Within HSE06 ΔSCF on r2SCAN+rVV10 geometries, a C atom (in C5H15N2Si; bonded to 3 H and N; one of 4 alike) of the adsorbed product of the step O-H* + SiMe2(NMe2)2 → O-SiMe(NMe2)2* + CH4 on α-cristobalite SiO2(101) with 4.9 single silanols per nm² (coverage 0.61 per nm²) (remark: not checked against measurements; the product may have lower forms) is found to have a C 1s binding energy shift relative to C bonded to 3 H and one N in gas-phase SiMe2(NMe2)2 of 0.11 eV.
Within transition-state theory on RPBE with PBEsol's prefactor, a lone Ru adatom at an A step (square microfacet) of Ru(0001), with Sb at every third step-edge site (remark: the same calculation in r2SCAN+rVV10 missed its lab check on barriers; the adatom is metastable, as it's lower once it enters or rearranges the surface; functionals disagree on its spin; the added element's arrangement is assumed) is found to have a k_hop,down per path (T = 25 °C) of 0.13 s⁻¹, a k_hop,down per path (T = 100 °C) of 67 s⁻¹, a k_hop,down per path (T = 250 °C) of 84000 s⁻¹ and a k_hop,down per path (T = 400 °C) of 4.4e+06 s⁻¹.
Within r2SCAN+rVV10, P21/c Hf0.5Zr0.5O2 with 3.12% of the cations replaced by Ti (stress-free, one quasi-random Zr16Hf15TiO64 cell) is found to have a monoclinic cell angle of 99.2 degrees and a cell volume per cation of 34.49 Å3.
gaseous SnMeI3 (name: triiodo(methyl)tin) was studied in ωB97X-D3(BJ), where its Sn-C internuclear distance equals 2.114 Å, its distance from central Sn to ligand I equals 2.627 Å, its C-Sn-I bond angle equals 111 degrees and its I–Sn–I angle equals 108 degrees.
B on Mg's site in MgO (Fm-3m) (charge +1, B relaxed off the site, no free-carrier scattering, 1e20 defects/cm³) was studied in HSE06 (partly with r2SCAN force constants) + T-matrix and Boltzmann transport (remark: the same calculation in r2SCAN missed its lab check on dopants that give free carriers; the defect's scattering is probably a little low), where its mean phonon scattering rate at 2 THz due solely to defect-induced IFC changes equals 1.2 ns⁻¹, its mean phonon scattering rate at 3 THz due solely to defect-induced IFC changes equals 5.9 ns⁻¹, its mean phonon scattering rate at 4 THz due solely to defect-induced IFC changes equals 20 ns⁻¹, its mean phonon scattering rate at 6 THz due solely to defect-induced IFC changes equals 190 ns⁻¹, its mean phonon scattering rate at 8 THz due solely to defect-induced IFC changes equals 150 ns⁻¹ and its mean phonon scattering rate at 12 THz due solely to defect-induced IFC changes equals 210 ns⁻¹.
Within one-shot HSE06 on r2SCAN+rVV10 orbitals and geometries, a free-standing (110) film of 6 cation layers cut from tetragonal (P42/nmc) ZrO2 (indexed on a 3.6 × 3.6 × 5.2 Å cell, with 1 × (O replaced by 2 F) on each face per 26 Å² cell) (remark: not checked against measurements; it may have no barrier to the lower form; only metastable; the k-mesh can miss a band edge) is found to have an electron affinity (E_vac − bulk E_C), higher-E_vac face of 3.46 eV and an EA (bulk band edge, lower-vacuum-level surface) of 3.41 eV.
The reaction SiH2Cl* → SiH2* + Cl* (decomposition of an adsorbed fragment; the group's Cl moves to a surface Si atom that is three or more bonds from its site, and its Si atom bonds to a surface Si atom that is two bonds from its site) at the two atoms of one dimer (Ge-SiH2Cl and Ge-Cl) on Si(001)-(2×1) with no spectator adsorbates around the reaction site (2.36 nm² cell) was studied in r2SCAN+rVV10 (remark: not checked against measurements), where its reaction energy to the product at the most stable site found equals -0.86 eV.
Within a collision-limit estimate on CCSD(T)//PBE0-D3(BJ), the gas-phase reaction HfI3 → HfI2 + I (remark: not checked against measurements) is found to have a maximum possible log10 k∞ at 200 °C, k∞ in s⁻¹ of -22.7, a maximum possible log10 k∞ at 300 °C, k∞ in s⁻¹ of -16.0 and a maximum possible log10 k∞ at 400 °C, k∞ in s⁻¹ of -11.3.
Within hybrid DFT (HSE06), nickel replacing hafnium in monoclinic hafnium oxide (P2_1/c) (charge 0, spin 1, about C1 symmetry) (remark: the ground state is unsure) is found to have a total spin-up minus spin-down population of the Hf atoms of -0.01 electrons, a total spin-up minus spin-down population of the Ni atoms of 1.02 electrons and a total spin-up minus spin-down population of the O atoms of 0.99 electrons.
one copper atom incorporated on the aluminum sublattice of RhAl at 4.3 Å below the Al/Rh-terminated (110) face was studied in rev-vdW-DF2 (remark: this method missed its lab check on pure metals), where its formation energy of substitutional Cu on the Al site (referenced to the elemental solids) equals 1.84 eV.
a parallel bilayer of InSe with its upper layer shifted 5/12 of the cell's long diagonal from AbbA AbbA stacking (at +4% biaxial strain, sites lettered from the bottom, anions in capitals, AbbA BccB is at 1/3) was studied in r2SCAN+rVV10 (remark: not checked against measurements), where its E_rel (reference: AbbA BccB stacking) equals 14.65 meV per unit cell, its spacing of the atomic planes bounding the van der Waals gap equals 3.115 Å and its ΔV (top vacuum − bottom vacuum) equals 18.4 mV.
lithium tantalate (LiTaO3) (R3c) (LiNbO3-type structure, in tension along [10-1-1], other stresses relaxed) was studied in HSE06 on r2SCAN geometries (remark: on a coarse k-mesh that may miss the band edges), where its band gap at the r2SCAN maximum stress equals 5.24 eV.
Within PBE0-D3(BJ)//ωB97X-D3(BJ), the gas-phase ion-pair formation e⁻ + NiCp(OH) → NiCp⁺ + OH⁻ + e⁻ (remark: not checked against measurements) is found to have a thermochemical reaction threshold ΔE(0 K) of 9.21 eV.
the reaction SiH3SiH2* → SiH3* + SiH2* on Mo/Si-terminated tetragonal MoSi2(110) was studied in harmonic transition-state theory on rev-vdW-DF2 (remark: this method missed its lab check on barriers), where its 300 °C reverse rate constant per site at unit coverages, log10(k/s⁻¹) equals 8.6.
wurtzite-structure AlN with 8.33% of its cation sites occupied by Gd (stress-free, one quasi-random Al44Gd4N48 cell, uniform polarization reversal through the layered hexagonal structure) was studied in DFT (r2SCAN) (remark: not checked against measurements), where its activation barrier for ferroelectric switching equals 243.8 meV per formula unit and its total energy change on polarization reversal with the dopant configuration frozen equals 0.8 meV per formula unit.
D019 Mg3Cd (r2SCAN structure) was studied in r2SCAN + Boltzmann transport with a constant mean free path (remark: not checked against measurements), where its transverse Lorentz-force magnetoresistance Δρ/ρ (mean over three axes, B × MFP = 100 T nm) equals 5.7 %, its transverse Lorentz-force magnetoresistance Δρ/ρ (mean over three axes, B × MFP = 1000 T nm) equals 110 %, its orbital Δρ/ρ (B ∥ I, three-axis average, Bℓ = 100 T nm) equals 3.0 % and its orbital Δρ/ρ (B ∥ I, three-axis average, Bℓ = 1000 T nm) equals 39 %.